First-principles data

At the rSCAN level, PdRh3 in P-6m2 shows a density of states within about 0.2 eV of the Fermi level of 1.760 states/eV per atom and a mean Fermi velocity of 3.133 10⁵ m/s.